According to PBEsol, TlCu2TaS4 [Ama2] (+1.2% biaxial strain in the (001) plane) has a distance from thallium to the furthest atom in its first coordination sphere of 3.083 Å and a relative change in the (001) interplanar spacing of -0.075 %. At the PBEsol level, rhombohedral Li2HfMoO6 [R3, no. 146] shows a volume of 11.1 A^3/atom. At the PET-OMAD-S (machine-learned potential) level, D022 ZrAl3 [I4/mmm, no. 139] shows a volume of 17.3 A^3/atom. According to r2SCAN0, monoclinic ordered Ge0.25Si0.75O2 [P2/m, no. 10] has a calculated bandgap energy of 6.85 eV.